Calculated properties

| Compound | System | Theory | Remark | Shortest bond from adsorbate Ti to surface O [Å] | Shortest bond from adsorbate O to surface Al [Å] | Shortest hydrogen bond donated by surface O-H groups, H···O distance [Å] | Largest Ti-O bond length change upon adsorption [Å] | Largest C-O bond length change upon adsorption [Å] |
|---|---|---|---|---|---|---|---|---|
| Ti(OMe)4 adsorbed on amorphous Al2O3 with 7.2 OH per nm² | non-dissociative adsorption, θ = 0.90 nm⁻² | r²SCAN+rVV10 | one small patch, and a learned potential made the glass; the surface is metastable, as it has a lower form | 2.36 | 1.88 | 1.65 | 0.149 | 0.034 |